rhombohedral BaO<sub>3</sub>Ti (space group R3m) by HSE03 => computed energy band gap 3.5 eV [experiment: BaO3Ti (P4mm): band gap = 3.3 eV]
orthorhombic ordered Sn<sub>0.25</sub>Si<sub>0.75</sub> (space group Imm2), lattice parameters set to GeSi<sub>3</sub> values by GGA-PBEsol (remark: doubtful) => average DOS within approximately ±0.2 eV of the Fermi level 0.059 states/eV per atom
rhombohedral ordered Ge<sub>0.25</sub>Si<sub>0.75</sub> (space group R3) by GGA-PBEsol => V/N 21 A^3/atom
monoclinic ordered Ga<sub>0.25</sub>Al<sub>0.75</sub>N (space group Cm), ordering with Cm symmetry, 42% of pairs unlike by SevenNet-0 (machine-learned potential) => V/N 11 A^3/atom
rhombohedral ordered ZnS<sub>0.5</sub>Se<sub>0.5</sub> (space group R3m) by PET-MAD-S 1.6 (machine-learned potential) => V/N 21 A^3/atom
tetragonal HfO<sub>7</sub>Sr<sub>3</sub>Ti (space group I4mm), +1.5% [001] uniaxial strain by GGA-PBEsol => cell length a 3.994 Å, cell length c 20.75 Å, D<sub>calc</sub> 6.033 g/cm³, avg. NN distance r<sub>NN</sub> 2.135 Å, shortest O–X distance (X in the first shell) 1.933 Å, d<sub>max</sub> from O to its first coordination shell 2.113 Å
rhombohedral ordered InAs<sub>0.25</sub>Sb<sub>0.75</sub> (space group R3m) by GGA-PBEsol => ΔE<sub>f</sub> -0.1 eV atom⁻¹
hexagonal BiFTe (space group P6<sub>3</sub>mc) by rVV10 => CBM effective mass 0.27 m_e
rhombohedral BiFe<sub>2</sub>O<sub>6</sub>Ti (space group R3) by revPBE => average DOS within approximately ±0.2 eV of the Fermi level 0.730 states/eV per atom, near-E<sub>F</sub> spin polarization 19.98 %, maximum local spin moment 3.560 μB
La2FeAlO6 (space group R-3) by LDA+U (remark: not the ground state) => maximum local spin moment 4.315 μB
wurtzite AlN, 2.5 GPa by GGA-PBEsol => computed minimum direct band gap 4.176 eV [experiment: AlN (wurtzite, P63mc) at ambient pressure: band gap = 6.2 eV (298 K)]
cubic CdCs<sub>2</sub>FeN<sub>6</sub>Si<sub>6</sub> (space group Fm-3m) by GGA-PBE (remark: doubtful) => ΔE<sub>f</sub> 0.4 eV atom⁻¹